First-principles data

rev-vdW-DF2 gives H2O* → OH* + H* on Cp-precovered Ru(0001) (1.9 Cp/nm²) (surface cell area 1.59 nm²) a O-H distance in the transition state (breaking bond) of 1.41 Å, a magnitude of the transition state's imaginary frequency (rigid slab) of 1115 cm-1, a net Bader charge on the adsorbate in the transition state of -0.38 e and a zero-point correction to the forward barrier of -0.17 eV.